Simulation summary

| Formula | Symmetry | Method | Remark | Result |
|---|---|---|---|---|
| Mn4Li3N4(2 1 3) surface | I-42m | DFT (r2SCAN) | - | γ_surf 0.7 J/m^2 |
| Mn3SiSe5 | C2/m | r2SCAN+rVV10 | the magnetic order is undecided | maximum local moment m_max 4.27 Bohr magnetons; magnetic polarization J 0.25 T; modulus of the electron spin polarization P(EF) 94 %; magnetic energy difference ΔE = E_other − EFM (lowest-energy other order) -47 meV per magnetic atom |
| MoTaHfSe6 | Pm | r2SCAN+rVV10 | - | formation enthalpy -1.0 eV per atom |
| AuPd3Ni2 | P4mm | DFT (r2SCAN) | - | bulk modulus B0 184 GPa |